DFT results

r2SCAN meta-GGA run on ZnIn2As2Se (Imm2), (132) surface finished: surface energy = 0.53 J/m2